According to r2SCAN+rVV10//rev-vdW-DF2, the elementary step cyclo[CH₂CH₂CH₂CH₂CH₂]_ads → cyclo[CH₂CH₂CH₂CH₂CH]_ads + H_ads at the Al-terminated Al₃Ti(110) surface (remark: not checked against measurements) has a surface reaction energy ΔE, each adsorbate in its own cell of 0.58 eV.

At the HSE06+rVV10 on r2SCAN+rVV10 geometries level, one W atom on free-standing graphene with a divacancy rebuilt as three pentagons and three heptagons (remark: the same calculation in r2SCAN+rVV10 missed its lab check) shows an E_sheet + E_free atom − E_sheet+atom at the most stable site of 3.02 eV, an energy of the transition state for crossing the sheet, with the free atom as zero of -0.35 eV, an energy at the most stable site relative to an adatom on the pristine sheet of -2.47 eV and a saddle-point energy for permeation through the sheet, relative to an adatom on the pristine sheet of 0.20 eV.